Calculated properties

Calculations on Sr2TiRuO6 (#127) with MACE-MPA-0 (machine-learned potential) yield a transverse speed of sound in a polycrystal of 3.432 km/s and an elastic Debye temperature of 494.1 K.

With PBEsol+D3(BJ), we obtain for InGa3Te2Se2 (#156) (biaxially strained by +2% in the (0001) plane) an energy relative to the unstrained cell of 5.615 meV/atom and a mean in-plane stress, positive in tension of 1.636 GPa.

With rigid-ion Morse (force field), we obtain for Mg2Zn3O5 (#44) a volume of 11.8 Å³ per atom.

Calculations on InGa2AlO6 (#146) (uniaxially strained by +1% along [1-100]) with r²SCAN yield a lattice constant c of 13.62 Å, a density of 6.162 g/cm³, a mean distance to the nearest neighbour of 1.935 Å, a shortest distance from O to its first shell of neighbours of 1.902 Å, a longest distance from O to its first shell of neighbours of 2.284 Å and a mean transverse strain of -0.309 %.